Q: What does ωB97M-V/SMD//B3LYP-D4 with 12 explicit outer waters give for the formation of [Au(C2O4)2]⁻ from [Au(C2O4)(H2O)2]⁺ and C2O4²⁻ in aqueous solution with release of 2 H2O (ligand, in any protonation state: oxalate) (remark: this method missed its lab check; the method's mean absolute error on like measurements is 2.5 log units)?
A: The log10 of the binding constant at 25 °C is 8.8 and the standard Gibbs energy of reaction at 25 °C is -50.0 kJ/mol.

Q: What does ωB97M-V/C-PCM//B3LYP-D4 with no outer waters give for [Ti(H2O)6]³⁺(aq) + C6H4O2²⁻(aq) ⇌ [Ti(C6H4O2)(H2O)4]⁺(aq) + 2 H2O (ligand, in any protonation state: catecholate) (remark: the same calculation in ωB97M-V/SMD missed its lab check)?
A: The log10 of the binding constant at 25 °C is 57.7.

Q: What does LC-ωPBE-D3(BJ)/SMD//B3LYP-D4 with no outer waters give for the aqueous equilibrium [Ru(C2H4NO2)(H2O)4]⁺ + C2H4NO2⁻ ⇌ [Ru(C2H4NO2)2(H2O)2] + 2 H2O (ligand, in any protonation state: glycinate) (remark: the same calculation in ωB97M-V/SMD missed its lab check; the method's mean absolute error on like measurements is 10.4 log units)?
A: The log10 of the binding constant at 25 °C is 16.3.

Task: estimate the DLPNO-CCSD(T)/CBS//B3LYP-D4 plus ωB97M-V/SMD solvation with no outer waters result for the formation of [InI2(H2O)4]⁺ from [InI(H2O)5]²⁺ and I⁻ in water with loss of H2O (remark: the same calculation in ωB97M-V/SMD missed its lab check; the method's mean absolute error on like measurements is 9.5 log units).
Answer: log10 of the binding constant at 25 °C 8.1

Task: estimate the LC-ωPBE-D3(BJ)/SMD//B3LYP-D4 with no outer waters result for C6H5N3 binding to [Rh(H2O)6]³⁺ in water (giving [Rh(C6H5N3)(H2O)5]³⁺ + H2O) (ligand, in any protonation state: benzotriazole) (remark: the same calculation in ωB97M-V/SMD missed its lab check; the method's mean absolute error on like measurements is 10.4 log units).
Answer: log10 of the binding constant at 25 °C 8.8

Task: estimate the DLPNO-CCSD(T)/CBS//B3LYP-D4 plus ωB97M-V/SMD solvation with no outer waters result for the complex formation step CuBr(H2O)3 + Br⁻ ⇄ CuBr2⁻ + 3 H2O in aqueous medium (remark: the same calculation in ωB97M-V/SMD missed its lab check; the method's mean absolute error on like measurements is 9.5 log units).
Answer: log10 of the binding constant at 25 °C 15.9

Q: What does ωB97M-V/SMD//B3LYP-D4 with 12 explicit outer waters give for the displacement of 2 H2O from aqueous [V(H2O)6]³⁺ by one C5H7O2⁻ anion to form [V(C5H7O2)(H2O)4]²⁺ (ligand, in any protonation state: acetylacetonate) (remark: this method missed its lab check; the method's mean absolute error on like measurements is 2.5 log units)?
A: The log10 of the binding constant at 25 °C is 12.6 and the standard Gibbs energy of reaction at 25 °C is -72.0 kJ/mol.

Q: What does ωB97M-V/SMD//B3LYP-D4 with 12 explicit outer waters plus a DLPNO-CCSD(T) correction found without them give for the aqueous complexation reaction [Zn(NH2OH)2(H2O)4]2+ + NH2OH = [Zn(NH2OH)3(H2O)3]2+ + H2O (ligand, in any protonation state: hydroxylamine) (remark: the same calculation in ωB97M-V/SMD missed its lab check; the method's mean absolute error on like measurements is 2.3 log units; a structure keeps a stray imaginary mode)?
A: The log10 of the binding constant at 25 °C is 1.4.

Q: What does r2SCAN-D4/SMD//B3LYP-D4 with no outer waters give for the aqueous equilibrium [Cd(SO4)(H2O)5] + SO4²⁻ ⇌ [Cd(SO4)2(H2O)4]²⁻ + H2O (ligand, in any protonation state: sulfate) (remark: the same calculation in ωB97M-V/SMD missed its lab check; the method's mean absolute error on like measurements is 10.1 log units)?
A: The log10 of the binding constant at 25 °C is 7.9.

Task: estimate the ωB97M-V/SMD//B3LYP-D4 with 12 explicit outer waters result for the aqueous complexation reaction [Pd(C3H4N2)(H2O)3]2+ + C3H4N2 = [Pd(C3H4N2)2(H2O)2]2+ + H2O (ligand, in any protonation state: pyrazole) (remark: this method missed its lab check; the method's mean absolute error on like measurements is 2.5 log units).
Answer: log10 of the binding constant at 25 °C 9.3 and standard Gibbs energy of reaction at 25 °C -52.9 kJ/mol

Q: What does LC-ωPBE-D3(BJ)/SMD//B3LYP-D4 with no outer waters give for the aqueous equilibrium [V(H2O)6]³⁺ + H3SiO4⁻ ⇌ [V(H3SiO4)(H2O)5]²⁺ + H2O (ligand, in any protonation state: silicate) (remark: the same calculation in ωB97M-V/SMD missed its lab check; the method's mean absolute error on like measurements is 10.4 log units)?
A: The log10 of the binding constant at 25 °C is 21.4.

Task: estimate the PBE0-D3(BJ)/SMD//B3LYP-D4 with no outer waters result for the displacement of 3 H2O from [Ge(H2O)4]²⁺(aq) by C4H4O6²⁻(aq) to form [Ge(C4H4O6)(H2O)](aq) (ligand, in any protonation state: L-tartrate) (remark: the same calculation in ωB97M-V/SMD missed its lab check; the method's mean absolute error on like measurements is 10.0 log units).
Answer: log10 of the binding constant at 25 °C 27.5

Q: What does LC-ωPBE-D3(BJ)/SMD//B3LYP-D4 with no outer waters give for the formation of [Cr(NO3)2(H2O)4]⁺ from [Cr(NO3)(H2O)5]²⁺ and NO3⁻ with release of H2O in aqueous solution (ligand, in any protonation state: nitrate) (remark: the same calculation in ωB97M-V/SMD missed its lab check; the method's mean absolute error on like measurements is 10.4 log units)?
A: The log10 of the binding constant at 25 °C is 2.8.

Q: What does ωB97M-V/SMD//B3LYP-D4 with no outer waters give for the formation of [GaI2(H2O)4]⁺ from [GaI(H2O)5]²⁺ and I⁻ in water with loss of H2O (remark: this method missed its lab check; the method's mean absolute error on like measurements is 9.3 log units)?
A: The log10 of the binding constant at 25 °C is 1.8 and the standard Gibbs energy of reaction at 25 °C is -10.2 kJ/mol.

Task: estimate the PBE0-D3(BJ)/SMD//B3LYP-D4 with 12 explicit outer waters result for the aqueous equilibrium [Ag(C3H2O4)(H2O)]⁻ + C3H2O4²⁻ ⇌ [Ag(C3H2O4)2]³⁻ + H2O (ligand, in any protonation state: malonate) (remark: the same calculation in ωB97M-V/SMD missed its lab check; the method's mean absolute error on like measurements is 3.3 log units).
Answer: log10 of the binding constant at 25 °C -5.3

Task: estimate the PBE0-D3(BJ)/SMD//B3LYP-D4 with no outer waters result for the reaction [Fe(C2H7NO)(H2O)4]²⁺ + C2H7NO ⇌ [Fe(C2H7NO)2(H2O)2]²⁺ + 2 H2O in aqueous solution (ligand, in any protonation state: ethanolamine) (remark: the same calculation in ωB97M-V/SMD missed its lab check; the method's mean absolute error on like measurements is 10.0 log units).
Answer: log10 of the binding constant at 25 °C 5.2